formula, space group, system, method, result
ordered Hf0.5Ti0.5SSe, Pm, "two-dimensional crystal, thickness of 3 layers", rVV10, mean density of states in a window of roughly ±0.2 eV centred on E_F 0.115 states/eV per atom
(100)-oriented CuGa3Ir4 surface, I4/mmm, 6.4 Å thick film, r2SCAN, mean density of states in a window of roughly ±0.2 eV centred on E_F 0.563 states/eV per atom
Nb2PtSe6, C2/m, -, BEEF-vdW, mean density of states in a window of roughly ±0.2 eV centred on E_F 0.203 states/eV per atom
Ir3ZnGa2, P4/mmm, "(110) surface, 8.5 Å film", HSE06, mean density of states in a window of roughly ±0.2 eV centred on E_F 0.360 states/eV per atom
(100)-oriented Ba4LaO5 surface, I4, 12.8 Å thick film, PBEsol, mean density of states in a window of roughly ±0.2 eV centred on E_F 0.316 states/eV per atom
(010)-oriented Nb3RuTa2 surface, Cmmm, 20.4 Å thick film, PBEsol, mean density of states in a window of roughly ±0.2 eV centred on E_F 0.787 states/eV per atom
TiV5, Cmmm, -, mTASK, mean density of states in a window of roughly ±0.2 eV centred on E_F 1.464 states/eV per atom
L12 Pt3Zr, -, -, r2SCAN+D3(BJ), mean density of states in a window of roughly ±0.2 eV centred on E_F 0.152 states/eV per atom; ⟨v_F⟩ 3.971 10⁵ m/s
B6Nb2Sc, P6/mmm, -, HSE06, mean density of states in a window of roughly ±0.2 eV centred on E_F 0.188 states/eV per atom
(110)-oriented Co2ScTi surface, P4/mmm, 4.2 Å thick film, LDA, mean density of states in a window of roughly ±0.2 eV centred on E_F 1.069 states/eV per atom; max. atomic spin moment m_s 0.000 Bohr magnetons
(11-20)-oriented Ca2Ga2SrZn2 surface, R-3m, 11.2 Å thick film, PBEsol, mean density of states in a window of roughly ±0.2 eV centred on E_F 0.567 states/eV per atom
Mo2Pd3, I4/mmm, -, LDA, mean density of states in a window of roughly ±0.2 eV centred on E_F 0.902 states/eV per atom